Simulation summary

MgCd2Zn3O6 (Cm), neutral Cd vacancy (site 1 of 2), 36-atom cell
functional: DFT (r2SCAN)
total magnetic moment per cell: 2 Bohr magnetons
highest spin moment of any atom: 0.372 Bohr magnetons

Ti3SrBa2O9 (P4mm), Va_{Ba}^{0} center (site 2 of 2), 30-atom cell
functional: DFT (LDA)
remark: doubtful: the moment doesn't fit the electron count, so bands are partly filled on this k-mesh
total magnetic moment per cell: 1.218 Bohr magnetons
highest spin moment of any atom: 0.068 Bohr magnetons

ordered Mg0.5Cd0.5Se (P3m1), Va_{Mg}^{0} center, 36-atom cell
functional: hybrid DFT (HSE06)
remark: doubtful
total magnetic moment per cell: 2 Bohr magnetons

MgZn3O4 (Pm-3m), neutral Mg vacancy, 32-atom cell
functional: optB86b-vdW
remark: doubtful: the moment doesn't fit the electron count, so bands are partly filled on this k-mesh
total magnetic moment per cell: 0.995 Bohr magnetons
highest spin moment of any atom: 0.050 Bohr magnetons

VAlC2 (P6_3mc), Va_{V}^{0} center, 32-atom cell
functional: hybrid DFT (HSE06)
total magnetic moment per cell: 1 Bohr magnetons
highest spin moment of any atom: 0.144 Bohr magnetons

Ge2SiN4 (I-42d), In substituting for Ge, 1 in 8
functional: DFT (r2SCAN)
total magnetic moment per cell: 0.999 Bohr magnetons
highest spin moment of any atom: 0.146 Bohr magnetons

ScLiS2 (R-3m), P_{S} center, 1 in 26
functional: AM05
remark: doubtful: the moment doesn't fit the electron count, so bands are partly filled on this k-mesh
total magnetic moment per cell: 0.791 Bohr magnetons
highest spin moment of any atom: 0.244 Bohr magnetons

ordered YTa0.5Nb0.5O4 (C2), N_{O} center (site 4 of 4), 1 in 16
functional: DFT-PBEsol
total magnetic moment per cell: 1 Bohr magnetons
highest spin moment of any atom: 0.514 Bohr magnetons